First-principles data

[r²SCAN] CaRh₂Al₂ (No. 129), (100)-oriented surface, 6.4 Å thick film: work function = 4.01 eV
[LDA] ZnCd7SeTe7 (Pmm2): calculated energy gap = 0.35 eV
[PBEsol] Ni₂InSnBi₂ (No. 132): V/N = 21.6 A^3/atom
[r²SCAN] SrPb₃Ba₂B₂N₆ (No. 107): V/N = 19.1 A^3/atom
[r2SCAN+D3(BJ)] Sr₂TaNb₄O₉ (No. 123), C incorporated on the O sublattice (C(O)) (next to 2 Ta), sublattice concentration 1/18: ΔE_sub = 5.39 eV
[HSE06+D3(BJ)] Re2SSeTe2 (P-1) (remark: doubtful: it includes the strain energy of another functional's geometry): E_f = -0.40 eV/atom
[r²SCAN] PtCoO₂ (No. 166), Ag incorporated on the Pt sublattice (Ag(Pt)), sublattice concentration 1/7: ΔE_sub = 0.80 eV
[r2SCAN+D3(BJ)-ATM] Cu₃AsSe₄ (No. 215): density of states within about 0.4 eV of the Fermi energy = 0.438 states/eV per atom
[PBEsol] Pt₆ZnSb (No. 225), neutral vacant Zn site (Va(Zn)), 32-atom simulation cell: density of states within about 0.4 eV of the Fermi energy = 0.605 states/eV per atom
[HSE06] Nb₄GeC₂Sb (No. 187), neutral interstitial Sb (Sbᵢ), 32-atom simulation cell: density of states within about 0.4 eV of the Fermi energy = 0.386 states/eV per atom
[PBEsol] K₂Na₃LiNi₂O₄ (No. 21): VRH Poisson's ratio = 0.375, vL (polycrystal) = 4.486 km s⁻¹, polycrystalline shear wave velocity = 2.007 km s⁻¹, θD^el = 271.9 K
[r²SCAN] VIn₂Ga₂ (No. 69): average distance from In to its 2 nearest neighbors = 2.715 Å